Calculated properties

In₁₉Mg₄PbZr₈ (Cm, monoclinic) by HSE06 -> density of states within about 0.4 eV of the Fermi level 0.379 states/eV per atom
In₅Se₆ (C2/m, monoclinic), Cl atom occupying a Se lattice site (site 2 of 2), Cl doping level: 5.56% by LDA -> density of states within about 0.4 eV of the Fermi level 0.249 states/eV per atom
Co₃Si (P6₃/mmc, hexagonal), In atom occupying a Si lattice site, site fraction 1/6 by PBEsol -> density of states within about 0.4 eV of the Fermi level 1.335 states/eV per atom, spin polarisation near the Fermi level -48.24 %, net spin moment of the cell 18.1 μB, largest spin moment on one atom 1.107 μB
Ba₅In₂Sn (Fmmm, orthorhombic), Zn atom occupying a Sn lattice site, site fraction 1/4 by BEEF-vdW -> density of states within about 0.4 eV of the Fermi level 1.168 states/eV per atom
CoTi (Pnma, orthorhombic), neutral Ti vacancy defect, 32-atom simulation cell by PBEsol -> density of states within about 0.4 eV of the Fermi level 0.919 states/eV per atom
NbSbTa₂ (P4₂/mmc, tetragonal), Mo atom occupying a Nb lattice site, site fraction 1/8 by r2SCAN -> density of states within about 0.4 eV of the Fermi level 0.428 states/eV per atom
Al₅W (P6₃22, hexagonal) by HSE06 -> density of states within about 0.4 eV of the Fermi level 0.162 states/eV per atom
TiVZn₆ (P6̄m2, hexagonal) by PBEsol -> density of states within about 0.4 eV of the Fermi level 0.606 states/eV per atom
HfVSe3Te (Pm) by rev-vdW-DF2 (remark: doubtful: the cell isn't fully relaxed) -> density of states within about 0.4 eV of the Fermi level 0.545 states/eV per atom, spin polarisation near the Fermi level 55.66 %, largest spin moment on one atom 1.285 μB
Hf3Te2 (I4/mmm), Fe substituting for Hf (13-fold site), 1 in 15 by r2SCAN -> density of states within about 0.4 eV of the Fermi level 0.506 states/eV per atom, spin polarisation near the Fermi level 3.52 %, net spin moment of the cell 2.516 μB, largest spin moment on one atom 3.035 μB
MoN₆TaW₄ (P6̄m2, hexagonal), neutral interstitial C, 48-atom simulation cell by HSE06 -> density of states within about 0.4 eV of the Fermi level 0.305 states/eV per atom
Pt₂Se₈SnTi (P1̄, triclinic), Cl atom occupying a Se lattice site (site 4 of 4), site fraction 1/16 by HSE06 -> density of states within about 0.4 eV of the Fermi level 0.133 states/eV per atom
MoTa₂ (P4/nmm, tetragonal) by r2SCAN -> density of states within about 0.4 eV of the Fermi level 0.886 states/eV per atom
cubic Laves phase Mo₂Zr, Nb atom occupying a Zr lattice site, site fraction 1/8 by N12-SX -> density of states within about 0.4 eV of the Fermi level 0.361 states/eV per atom
Rh2PtCuAl8 (C222), neutral Al-on-Cu antisite, 48-atom cell by r²SCAN+rVV10 -> density of states within about 0.4 eV of the Fermi level 0.385 states/eV per atom
Ag9In2Bi (P4/mmm), neutral In vacancy, 24-atom cell by rev-vdW-DF2 -> density of states within about 0.4 eV of the Fermi level 0.304 states/eV per atom
Cu₂LaO₄S₂Sb₂ (I4/mmm, tetragonal), neutral Cu vacancy defect, 44-atom simulation cell by HSEsol -> density of states within about 0.4 eV of the Fermi level 0.230 states/eV per atom
Au₃Ca₂Zn₆ (P6̄2m, hexagonal) by PBEsol (remark: doubtful) -> density of states within about 0.4 eV of the Fermi level 0.370 states/eV per atom
GePd₂Si (P4mm, tetragonal), Pt atom occupying a Pd lattice site (10-fold site), site fraction 1/16 by vdW-DF3-opt1 -> density of states within about 0.4 eV of the Fermi level 0.271 states/eV per atom
CGeSi (P1, triclinic), Sb atom occupying a Ge lattice site (site 3 of 4), site fraction 1/8 by r2SCAN -> density of states within about 0.4 eV of the Fermi level 0.152 states/eV per atom
Se₂Ta₂Te₄W (P3m1, trigonal) by HSE03 -> density of states within about 0.4 eV of the Fermi level 0.481 states/eV per atom
CaCuY₂ (P4/mmm, tetragonal) by PBEsol -> density of states within about 0.4 eV of the Fermi level 1.256 states/eV per atom
Ag₃Ca₂Mg (P3̄m1, trigonal), Ta atom occupying a Ca lattice site (site 2 of 3), site fraction 1/12 by HISS -> density of states within about 0.4 eV of the Fermi level 0.437 states/eV per atom
TiRh3 (Pm-3m), Re substituting for Ti, 25% Re by r2SCAN -> density of states within about 0.4 eV of the Fermi level 0.635 states/eV per atom
C₄Ge₃Si₆Sn (Cm, monoclinic), neutral Si vacancy defect (site 3 of 6), 42-atom simulation cell by LDA -> density of states within about 0.4 eV of the Fermi level 0.159 states/eV per atom
Ir₃Mg₂Zn₃ (Amm2, orthorhombic), neutral Zn vacancy defect (12-fold site), 24-atom simulation cell by r²SCAN-L -> density of states within about 0.4 eV of the Fermi level 0.655 states/eV per atom
Al₃GaPt₄Sr₂ (P4̄m2, tetragonal), neutral Pt vacancy defect (site 2 of 3), 30-atom simulation cell by LDA -> density of states within about 0.4 eV of the Fermi level 0.473 states/eV per atom
auricupride (AuCu₃), In atom occupying a Cu lattice site, In doping level: 4.17% by r2SCAN -> density of states within about 0.4 eV of the Fermi level 0.294 states/eV per atom
rock-salt HfN (Fm3̄m, cubic), Sb atom occupying a Hf lattice site, site fraction 1/27 by rev-vdW-DF2 -> density of states within about 0.4 eV of the Fermi level 0.294 states/eV per atom
Lu₄SSeTe₂ (P2/m, monoclinic) by LDA -> density of states within about 0.4 eV of the Fermi level 0.392 states/eV per atom
La₃O₁₂Ti₄ (Amm2, orthorhombic), neutral interstitial H, 38-atom simulation cell by HISS -> density of states within about 0.4 eV of the Fermi level 0.207 states/eV per atom
OSc₄ (C2/c, monoclinic), Lu atom occupying a Sc lattice site (14-fold site), site fraction 1/24 by BEEF-vdW -> density of states within about 0.4 eV of the Fermi level 1.409 states/eV per atom